DFT results

Crystal	Case	Functional	Remark	Final-state energy on the reaction path, measured from the unreacted neutral site and isolated H2 [eV]
O vacancy in the interfacial region between Al2O3 and the In-terminated InP(001) substrate	0.1 Å into the amorphous Al2O3 from interface 1, the upper cation-terminated (001) face of InP against Al2O3, total charge 0, reaction: the O vacancy + H2 → 2 H on its cations	HSE	one path at one site in one model; the products have a lower arrangement; not checked against measurements	0.67
a-ZrO2/a-Al2O3 interface with a nearby oxygen vacancy	0.6 Å into the amorphous ZrO2 from interface 1, total charge 0, reaction: the O vacancy + H2 → 2 H on its cations	HISS	one path at one site in one model; the H2 is bound to the site; an end point may not be fully relaxed; not checked against measurements	-0.75